Computed values

KPt₄Ge₂ (space group Cmmm), nonmagnetic calculation; DFT (r2SCAN); volume 19.9 Å³/atom
LiIrH₈ (space group I4̄); DFT (r2SCAN); formation energy -0.14 eV/atom
AcRhP (space group P6₃/mmc); r2SCAN+rVV10; formation energy -1.30 eV/atom
Na2SO4 (space group I-42m); DFT-PBE; theoretical least direct gap 4.93 eV
CrH(NH₂)₂ (space group Cmcm); r2SCAN+rVV10; density 1.92 g/cm³; energy above competing phases 46 meV/atom; cohesive energy 3.50 eV/atom
ScPdAl (space group Pnma); DFT (r2SCAN); formation energy -0.89 eV/atom
KLaHf2O6 (space group R32); DFT (r2SCAN); net magnetic moment 0.00 μB/atom
ordered Ga₂Se₀.₅S₂.₅ (space group Pmm2), gap: HSE06, wavelength: 589, thickness: 500; r2SCAN+rVV10 with independent particles and HSE06's gap; spread of the onset of absorption between polarisations 1.37 eV; absorption coefficient at 589 nm 0.35 per μm; limiting solar efficiency of a film 500 nm thick 11.3 %; electronic permittivity by independent particles 5.86